Calculated properties

formula & symmetry & case & method & remark & result \\
\hline
tetragonal Zn4MoO5 & P4_2/mmc & - & r2SCAN+U & - & compression modulus 146 GPa \\
rhombohedral Tl2CaS2 & R-3m & - & HSE06 & - & minimum vertical separation between the two lowest conduction bands near the CBM (HSE06, up to 5 eV) 0.63 eV; HSE06 mean effective mass m* of the heavier charge carrier 1.00 m_0 \\
orthorhombic NdBi2 & Cmcm & (021) surface plane & r2SCAN+rVV10 & - & γ_surf 0.59 J m-2 \\
NaGdTiMoO6 & P21 & - & r2SCAN+U & the magnetic order is undecided & total magnetic moment per atom 0.00 μ_B/atom \\